Simulation summary

H2O(ads) on O-precovered Ru(0001) with an O areal density of 11.8 × 10^14 cm⁻², 1.02 nm² of surface per periodic cell; rev-vdW-DF2 (remark: the layer rearranges into a higher form than its reference, and a lower one may exist); shortest bond from adsorbate O to surface Ru: 2.19 Å; O-H bond length within the adsorbate: 0.98 Å